Computed values

(10-10) face of AlN with one F adsorbed on each topmost Al site and one H on each topmost N site, etch step *AlF + *NH + HF(g) + H2O(g) → *AlF-F + *NH-H + H2O(g) (HF splitting its H-F bond over AlF and NH, with H2O as the proton's relay), 0.93 nm² cell; RPBE//r2SCAN+rVV10 (remark: not checked against measurements); reaction barrier measured from the adsorbed initial state: 1.97 eV; ΔE‡ measured from the separated reactants: 1.45 eV; reverse energy barrier ΔE‡ relative to an intermediate: 0.29 eV; overall activation energy (maximum energy rise from any state to any later state, desorption included): 2.03 eV
Ge(111) with a monolayer of Cl (one on each outermost Ge atom), etch step (*Ge)3GeCl + HF(g) → (*Ge)2GeClF + *GeH (HF breaking the Ge-Ge back bond), 1.25 nm² cell; RPBE//r2SCAN+rVV10 (remark: r2SCAN+rVV10 missed its lab check on barriers); reaction barrier measured from the adsorbed initial state: 2.78 eV; ΔE‡ measured from the separated reactants: 2.81 eV; reverse barrier: 1.31 eV
(0001)-oriented beta-Si₃N₄ with surface concentrations of 6.0 NH₂/nm2 and 6.0 NH/nm2, reaction N-SiH2(NEt2)* + NH2 → N-SiH(NEt2)* + NH3 (hydrogen abstraction by a radical; following N-H* + SiH2(NEt2)2 → N-SiH2(NEt2)* + HNEt2; the grafted Si is bonded to one NH of the surface), 1.50 nm² cell; HSE06-D3(BJ)//r2SCAN+rVV10 (remark: not checked against measurements); ΔE‡ relative to the adsorbed reactants: 0.05 eV; E(TS) − E(separated reactants): -0.19 eV; E_a,rev (from adsorbed products): 1.05 eV; overall activation energy (maximum energy increase from any state to any later state, including desorption): 0.33 eV
bare Cu(111), reaction 2 C6H5S* → (C6H5S)2 at a full inhibitor layer of benzenethiol (bound by PhSH → C6H5S* + ½ H2; 5.4 per nm²), 1.48 nm² cell; optB88-vdW//r2SCAN+rVV10 (remark: r2SCAN+rVV10 missed its lab check on layers' densities and losses; from a constrained structure, not a true saddle); ΔE‡: 1.56 eV